First-principles data

Calculations on Ga substituting for In in AgZnInSe3 [Cm] (1 in 6) with HISS yield a calculated widest gap near the Fermi level of 1.379 eV and a calculated gap between filled and empty levels of 1.379 eV. With DFT-HSE06, we obtain for ordered ZnS0.25Te0.75 [P1, triclinic] a calculated widest gap near the Fermi level of 1.707 eV and a calculated gap between filled and empty levels of 1.707 eV. Calculations on a neutral H interstitial defect in silver bismuth tungstate [I-4, tetragonal] (supercell of 24 atoms) with DD-RSH-CAM (remark: doubtful) yield a calculated widest gap near the Fermi level of 2.559 eV. Calculations on Al6PAs3Sb2 [Pm, monoclinic] with DFT-HSE06 yield a calculated widest gap near the Fermi level of 1.443 eV and a calculated gap between filled and empty levels of 1.443 eV.